Within r2SCAN+rVV10, a shorted SrRuO3(001)/PbTiO3(001)/SrRuO3(001) MFM stack (tetragonal P4mm ferroelectric, SrO electrode termination) (film: 17 cation layers, termination: TiO2, biaxial strain: -2%, electrodes: SrRuO3 (cubic perovskite) strained to the film, model: abrupt single-domain) (remark: not checked against measurements) is found to have an out-of-plane strain ε_zz in the middle of the film (vs. bulk at the same in-plane lattice constants) of -5.3 % and a mean cation–anion relative polar displacement along the plane normal in the bulk of 0.54 Å.